Simulation summary

ZrFeCo (No. 74) was studied in DFT (r2SCAN), where its zirconium site moment equals -0.53 μB, its iron site moment equals 2.56 μB and its cobalt site moment equals 1.37 μB.

Within r²SCAN+rVV10, CsZnPuSe3 (No. 63) is found to have a plutonium site moment of 4.83 μB.